Task: estimate the r²SCAN result for an extra Cu atom in hydrogenated amorphous silicon carbonitride (SiCN:H) with 21% H (charge +2, mean over cells' lowest sites) (remark: this method missed its lab check; the glass is a bond-switching model; the guest binds to a flaw of the glass in some cells; an electronic state is unsure).
Answer: shortest interatomic distance from Cu 1.73 Å

Task: estimate the r²SCAN result for interstitial Cu in amorphous SiO2 (total cell charge -1, mean over cells of the lowest-energy site) (remark: this method missed its lab check; a learned potential made the glass).
Answer: shortest interatomic distance from Cu 1.83 Å

Q: What does r²SCAN give for an extra Cu atom in borosilicate glass with four B to 15 Si (charge 0, mean over cells' lowest sites) (remark: this method missed its lab check; the glass is a bond-switching model)?
A: The shortest interatomic distance from Cu is 2.15 Å.

Q: What does r²SCAN give for interstitial Cu in amorphous Si3N4 (total cell charge +1, mean over cells of the lowest-energy site) (remark: this method missed its lab check; a learned potential made the glass; the guest binds to a flaw of the glass in some cells)?
A: The shortest interatomic distance from Cu is 1.92 Å.

Q: What does RPBE give for Cu substituting for Co at an ⟨a⟩-type edge dislocation on the prismatic plane in Co (cobalt metal) [P63/mmc, hexagonal] (dislocation with 1/3⟨11-20⟩ Burgers vector on the (1-100) slip plane, line sense along [0001], supercell length 8.2 Å per defect along the line)?
A: The Cu nearest-neighbour distance at the dislocation core is 2.47 Å, the Löwdin charge on Cu at the dislocation core is 0.36 e, the Hirshfeld moment on the Cu atom at the dislocation core is 0.06 μB, the distance of the lowest-energy site from the dislocation core centre is 1.3 Å and the Voronoi excess volume of its most favourable core site before segregation is 18.3 %.

Q: What does r²SCAN give for interstitial Cu in amorphous HfAl2O5 (total cell charge +2, mean over cells of the lowest-energy site) (remark: this method missed its lab check; a learned potential made the glass)?
A: The shortest interatomic distance from Cu is 1.94 Å.

Q: What does r²SCAN give for substitutional Cu on the Si site at the Si-core 90° Shockley partial in the basal plane of SiC (carborundum) [P63mc, hexagonal] (4H polytype, Burgers vector 1/3⟨1-100⟩, line along ⟨11-20⟩, glide plane (0001), core structure: glide set, with the double-period reconstruction, one defect per 12.3 Å of line)?
A: The d_min(Cu–X) in bulk, X = any neighboring atom, charge state -1 is 1.99 Å, the Löwdin atomic charge on Cu in the bulk (q = -1) is 1.12 e and the Hirshfeld-projected atomic moment of copper in the bulk for defect charge -1 is 0.62 μB.

Q: What does GGA-PBEsol give for Cu on Ru's site at the prismatic ⟨a⟩ edge dislocation in Ru [P63/mmc] (Burgers vector 1/3⟨11-20⟩, line along [0001], glide plane (1-100), one defect per 8.5 Å of line)?
A: The Cu nearest-neighbour distance in bulk is 2.63 Å and the Löwdin charge of Cu in the bulk is 0.60 e.

Q: What does r²SCAN give for interstitial Cu in amorphous GeS2 (total cell charge +1, mean over cells of the lowest-energy site) (remark: this method missed its lab check; a learned potential made the glass; the guest binds to a flaw of the glass in some cells)?
A: The shortest interatomic distance from Cu is 2.20 Å.

Q: What does GGA-PBEsol give for Cu solute substituting for Ir at the edge dislocation with Burgers vector 1/2⟨110⟩ in Ir (iridium) [Fm-3m, cubic] (dislocation with b = 1/2⟨110⟩ lying along ⟨112⟩ in the (111) slip plane, defect–image distance 9.4 Å along the line)?
A: The Cu nearest-neighbour distance at the dislocation core is 2.51 Å, the Löwdin charge on Cu at the dislocation core is 0.55 e, the distance of the lowest-energy site from the dislocation core centre is 1.8 Å and the Voronoi excess volume of its most favourable core site before segregation is -1.8 %.

Q: What does r²SCAN give for an extra Cu atom in amorphous Nb2O5 (charge +1, mean over cells' lowest sites) (remark: this method missed its lab check; a learned potential made the glass)?
A: The shortest interatomic distance from Cu is 1.85 Å.